A (0001) slab of α-quartz GeO$_{2}$ (film 9.5 angstroms in thickness) was studied in PET-OMAD-S (machine-learned potential), where its surface energy equals 0.65 J/m².
GeSeSn$_{2}$Te$_{2}$ [P3m1] was studied in DFT (PBE), where its energy of formation equals -0.26 eV per atom.
Mo substituting for Ti in HfTi2N3 [P-3m1] (12.5% Mo) was studied in DFT (PBEsol), where its density of states within about 0.4 eV of the Fermi level equals 0.370 states/eV per atom.
Within r2SCAN+SOC, Ca$_{2}$OsH$_{6}$ (calcium osmium hydride) [Fm$\bar{3}$m] is found to have a volume of 10.5 Å³ per atom.
Lutetium replacing barium (Lu$_\text{Ba}$) in Ba$_{2}$ZrSnO$_{6}$ (barium zirconium tin oxide) [P4/mmm] (substitution level 1/6) was studied in r2SCAN meta-GGA (remark: doubtful: it includes the strain energy of another functional's geometry), where its substitution energy equals 1.76 eV.
Within DFT (PBE), a (110) slab of AgIO$_{4}$ [I$\bar{4}$2m] (film 3.7 angstroms in thickness) is found to have an electron affinity of 6.10 eV.
Within DFT (PBE), Hf2CN [Pmmn] is found to have a lattice constant a of 3.252 Å, a lattice constant b of 4.580 Å, a lattice constant c of 6.512 Å, a density of 13.12 g/cm³, a mean distance to the nearest neighbour of 2.275 Å and a shortest distance between two atoms of 2.259 Å.
Within DFT (PBE), a neutral oxygen vacancy defect (v$_\text{O}$) (next to 2 Ru and 1 W) in WRu$_{2}$IrO$_{8}$ (tungsten ruthenium iridium oxide) [Cmmm] (24-atom host supercell, chemical potentials taken from the elemental phases) (remark: doubtful: it includes the strain energy of another functional's geometry) is found to have a defect formation energy of 3.90 eV.
Within DFT-LDA, a free-standing 2D crystal of ReAg$_{2}$Cl$_{6}$ (rhenium silver chloride) [R$\bar{3}$] (1-layer-thick film) is found to have an ionization potential of 6.33 eV.
Within DFT (PBE), the (110) surface of PdPt2Ni [Pmmm] (6.7 Å film) is found to have a work function of 5.37 eV.
HfSnO$_{4}$ (hafnium tin oxide) [P2$_{1}$/m] was studied in MACE-MPA-0 (machine-learned potential), where its volume equals 12.0 Å³ per atom.
A (11$\bar{2}$0) slab of CGeSiSn [R3m] (film 7.4 angstroms in thickness) was studied in optB86b-vdW (remark: doubtful: the gap is so narrow that the bands may be crossed or inverted), where its calculated band gap equals 0.13 eV.